Formula & Symmetry & System & Functional & Remark & Result \\
\hline
V_O in a-In-Ga-Zn-O (In:Ga:Zn = 5:1:3) & - & 168-atom sample no. 1, Fermi level at the conduction band minimum, against ½O2 & HSE06 & a learned potential made the glass; not checked against measurements; corrected for the glass's own relaxation & lowest defect formation energy over all sites, charge state +2 1.42 eV; lowest defect formation energy over all sites, charge state 0 2.26 eV \\
aqueous conversion of [Al(C4H2O4)(H2O)4]⁺ (octahedral, singlet, ligand bound by 2 carboxyl O) to [Al(C4H2O4)(H2O)5]⁺ (octahedral, singlet, ligand bound by 1 carboxyl O) & - & balanced by liquid water; ligand, in any protonation state: maleate & ωB97M-V/SMD//B3LYP-D4 with no outer waters & not checked against measurements & change in standard Gibbs free energy at 25 °C 10.9 kJ/mol \\
dissociation of adsorbed SiBrI3 into SiBrI2* and I* on Si-terminated NbSi2(10-12) & - & - & harmonic transition-state theory on rev-vdW-DF2 & this method missed its lab check on barriers; it probably has a faster way to split & log10 of the forward rate constant in s⁻¹ at 200 °C 12.3; log10 of the forward rate constant in s⁻¹ at 300 °C 12.3; log10 of the forward rate constant in s⁻¹ at 400 °C 12.4; log10 of the reverse rate coefficient in s⁻¹ per surface site at 300 °C, for unit coverages of the reacting species -2.0; log10 of the reactive uptake coefficient per gas-surface collision at T = 300 °C 0.0 \\
Au & Fm-3m & - & PBEsol + non-self-consistent spin-orbit coupling on rescaled r²SCAN geometries & not checked against measurements & bulk ballistic conductance per unit area along [001] at 300 K 0.883 ×10¹⁵ S/m² \\